The reaction O-H* + HfCp2Me2 → O-Hf(C5H5)2Me* + CH4 (HfCp2Me2 = bis(cyclopentadienyl)dimethylhafnium) on β-Si₃N₄(0001) with 6.0 × 10¹⁴ cm⁻² OH and 6.0 × 10¹⁴ cm⁻² NH (1.50 nm² supercell, gas pressure 10 Pa) was studied in transition-state theory on rev-vdW-DF2//r2SCAN+rVV10 (remark: this method missed its lab check on sticking probabilities; the slab has a lower form), where its log10 of net reaction events per site per second at 150 °C, disregarding competing reactions equals 0.7, its log10 of net reaction events per site per second at 250 °C, disregarding competing reactions equals 0.2, its log10 of net reaction events per site per second at 350 °C, disregarding competing reactions equals -0.1 and its log10 of net reaction events per site per second at 450 °C, disregarding competing reactions equals -0.3.
The reaction butanal → C4H7O* + H* (as an enolate) on amorphous Al₂O₃ with 7.2×10¹⁴ OH/cm² (1.11 nm² supercell, gas pressure 10 Pa) was studied in transition-state theory on rev-vdW-DF2//r2SCAN+rVV10 (remark: this method missed its lab check on sticking probabilities; a by-product's leaving isn't counted; includes a surface proton's move; one patch of a glass that a learned potential made; the product can fall back, so it assumes a further step that takes 1 s; the slab has a lower form; with estimated vibrations), where its log10 of net reaction events per site per second at 150 °C, disregarding competing reactions equals -14.2, its log10 of net reaction events per site per second at 250 °C, disregarding competing reactions equals -14.3, its log10 of net reaction events per site per second at 350 °C, disregarding competing reactions equals -14.4 and its log10 of net reaction events per site per second at 450 °C, disregarding competing reactions equals -14.5.
Within transition-state theory on rev-vdW-DF2//r2SCAN+rVV10, the reaction PhSH → SPh* + H* (by S-H scission; PhSH = benzenethiol) on bare Mo(110) (1.12 nm² cell, gas at 10 Pa) (remark: this method missed its lab check on sticking probabilities; an upper limit; no saddle was found) is found to have a log10 of net reaction events per site per second at 150 °C, disregarding competing reactions of 4.4, a log10 of net reaction events per site per second at 250 °C, disregarding competing reactions of 4.3, a log10 of net reaction events per site per second at 350 °C, disregarding competing reactions of 4.3 and a log10 of net reaction events per site per second at 450 °C, disregarding competing reactions of 4.3.
Within transition-state theory on optB88-vdW//r2SCAN+rVV10, the reaction MoCp2H2 → MoH2(C5H5)* + C5H5* (MoCp2H2 = bis(cyclopentadienyl)dihydridomolybdenum) at a full inhibitor layer of aniline (bound by aniline → C6H6N* + ½ H2; 4.5 per nm²) on bare TiN(100) (1.78 nm² cell, gas at 10 Pa) (remark: not checked against measurements; from a constrained structure, not a true saddle; its electronic state is in doubt; the final products' energy is unknown; the inhibitors move aside, over an unknown barrier; with estimated vibrations) is found to have a log10 of net reaction events per site per second at 150 °C, disregarding competing reactions of -46.0, a log10 of net reaction events per site per second at 250 °C, disregarding competing reactions of -37.4 and a log10 of net reaction events per site per second at 350 °C, disregarding competing reactions of -31.5.
Within transition-state theory on HSE06-D3(BJ)//r2SCAN+rVV10, the reaction [CHO2]* + Ru(EtCp)2 → EtCp* + [CHO2]Ru(EtCp) (Ru(EtCp)2 = bis(ethylcyclopentadienyl)ruthenium) at a full inhibitor layer of HCOOH (bound by HCOOH + OH* → CHO2* + H2O; 4.1 per nm²) on amorphous SiO₂ with 4.1×10¹⁴ OH/cm² (1.45 nm² supercell, gas pressure 10 Pa) (remark: not checked against measurements; from a constrained structure, not a true saddle; one patch of a glass that a learned potential made; the slab has a lower form; with estimated vibrations) is found to have a log10 of net reaction events per site per second at 150 °C, disregarding competing reactions of -38.2, a log10 of net reaction events per site per second at 250 °C, disregarding competing reactions of -31.5 and a log10 of net reaction events per site per second at 350 °C, disregarding competing reactions of -27.0.
Within transition-state theory on r2SCAN+rVV10, the reaction Hf(MeCp)2Me(OMe) → C14H19HfO* + H* (by C-H scission; Hf(MeCp)2Me(OMe) = methoxo(methyl)bis(methylcyclopentadienyl)hafnium) at a full inhibitor layer of aniline (bound by aniline → C6H6N* + ½ H2; 1.9 per nm²) on bare Ru(0001) (1.57 nm² cell, gas at 10 Pa) (remark: not checked against measurements; assumes that the H is carried off; with estimated vibrations) is found to have a log10 of net reaction events per site per second at 150 °C, disregarding competing reactions of 3.9, a log10 of net reaction events per site per second at 250 °C, disregarding competing reactions of 2.6 and a log10 of net reaction events per site per second at 350 °C, disregarding competing reactions of 1.5.
The reaction [C4H10O3P]H* + HfCl4 → [C4H10O3P]HfCl3* + HCl at a full inhibitor layer of butylphosphonic acid (bound by BuPO3H2 + OH* → PC4H10O3* + H2O; 4.5 per nm²) on hydroxylated m-ZrO₂(-111) with 4.5 bridging OH/nm² (1.33 nm² supercell, gas pressure 10 Pa) was studied in transition-state theory on HSE06-D3(BJ)//r2SCAN+rVV10 (remark: not checked against measurements; a chelated product may be lower; an unconfirmed saddle; the reference layer relaxed to a lower form; with estimated vibrations), where its log10 of net reaction events per site per second at 150 °C, disregarding competing reactions equals -5.1, its log10 of net reaction events per site per second at 250 °C, disregarding competing reactions equals -1.8 and its log10 of net reaction events per site per second at 350 °C, disregarding competing reactions equals -1.0.
Within transition-state theory on r2SCAN+rVV10, the reaction MoOCl4 → MoOCl2* + Cl* + Cl* (in which further bonds part too) on bare C54-TiSi2(001) (1.57 nm² cell, gas at 10 Pa) (remark: this method missed its lab check on sticking probabilities; a lower, reacted state exists; an upper limit; no saddle was found; other bonds change too; the slab has a lower form) is found to have a log10 of net reaction events per site per second at 150 °C, disregarding competing reactions of 4.2, a log10 of net reaction events per site per second at 250 °C, disregarding competing reactions of 4.2, a log10 of net reaction events per site per second at 350 °C, disregarding competing reactions of 4.1 and a log10 of net reaction events per site per second at 450 °C, disregarding competing reactions of 4.1.
The reaction Ru(tmm)(CO)3 → Ru(tmm)(CO)2* + CO (Ru(tmm)(CO)3 = tricarbonyl(trimethylenemethane)ruthenium) at a full inhibitor layer of acetylacetone (enol) (bound by Hacac + OH* → C5H7O2* + H2O; 2.0 per nm²), less one molecule per cell, on amorphous TiO2 with 4.1 OH per nm² (1.46 nm² cell, gas at 10 Pa) was studied in transition-state theory on rev-vdW-DF2//r2SCAN+rVV10 (remark: not checked against measurements; from a constrained structure, not a true saddle; one patch of a glass that a learned potential made; with estimated vibrations), where its log10 of net reaction events per site per second at 150 °C, disregarding competing reactions equals -15.4, its log10 of net reaction events per site per second at 250 °C, disregarding competing reactions equals -12.6 and its log10 of net reaction events per site per second at 350 °C, disregarding competing reactions equals -10.7.
Within transition-state theory on ωB97M-V//r2SCAN+rVV10, the reaction ethanedithiol → C2H5S2* + H* (by S-H scission; ethanedithiol = 1,2-ethanedithiol) on amorphous HfO2 with 6.7 OH per nm² (1.19 nm² cell, gas at 10 Pa) (remark: r2SCAN+rVV10 missed its lab check on sticking probabilities; one patch of a glass that a learned potential made; the product can fall back, so it assumes a further step that takes 1 s; with estimated vibrations) is found to have a log10 of net reaction events per site per second at 150 °C, disregarding competing reactions of -4.9, a log10 of net reaction events per site per second at 250 °C, disregarding competing reactions of -6.3, a log10 of net reaction events per site per second at 350 °C, disregarding competing reactions of -7.5 and a log10 of net reaction events per site per second at 450 °C, disregarding competing reactions of -8.3.
Within transition-state theory on optB88-vdW//r2SCAN+rVV10, the reaction Hf(OtBu)4 → Hf(OtBu)3* + OtBu* (Hf(OtBu)4 = tetrakis(tert-butoxo)hafnium) at a full inhibitor layer of acetylacetone (enol) (bound by Hacac → C5H7O2* + ½ H2; 2.7 per nm²) on Cu(111) (clean surface) (1.48 nm² supercell, gas pressure 10 Pa) (remark: not checked against measurements; an unconfirmed saddle; the inhibitors move aside, over an unknown barrier; the product can fall back, so it assumes a further step that takes 1 s; with estimated vibrations) is found to have a log10 of net reaction events per site per second at 150 °C, disregarding competing reactions of -13.2, a log10 of net reaction events per site per second at 250 °C, disregarding competing reactions of -11.9 and a log10 of net reaction events per site per second at 350 °C, disregarding competing reactions of -12.3.
The reaction Mo(PhEt)2 → C16H19Mo* + H* (by C-H scission; Mo(PhEt)2 = bis(ethylbenzene)molybdenum) at a full inhibitor layer of acetylacetone (enol) (bound by Hacac → C5H7O2* + ½ H2; 2.7 per nm²) on W(110) (clean surface) (1.48 nm² supercell, gas pressure 10 Pa) was studied in transition-state theory on r2SCAN+rVV10 (remark: not checked against measurements; an unconfirmed saddle; assumes that the H is carried off; with estimated vibrations), where its log10 of net reaction events per site per second at 150 °C, disregarding competing reactions equals -11.7, its log10 of net reaction events per site per second at 250 °C, disregarding competing reactions equals -10.1 and its log10 of net reaction events per site per second at 350 °C, disregarding competing reactions equals -8.9.